We ran r²SCAN ΔSCF on r²SCAN+rVV10 geometries on a Si atom (in H2IO3Si; bonded to H, O and I, and to O of the surface) of the adsorbed product of the step O-SiH2I* + O3 → O-SiHI(OOOH)* (earlier: SiH2I2 binds at O-H and loses I as HI) on α-cristobalite SiO2(101) surface with 4.9 single silanol groups per nm² (at a coverage of 0.61/nm²) (remark: not checked against measurements; the product may have lower forms) and found that its chemical shift of the silicon 2p3/2 binding energy relative to Si with 2 H and 2 I neighbours in SiH2I2 vapour is 0.38 eV, its initial-state ΔBE of Si 2p3/2 (reference: Si bonded to 2 H and 2 I in SiH2I2 vapor) is 0.55 eV and its Si 2p3/2 final-state shift with respect to Si bonded to 2 H and 2 I in the free SiH2I2 molecule is -0.17 eV.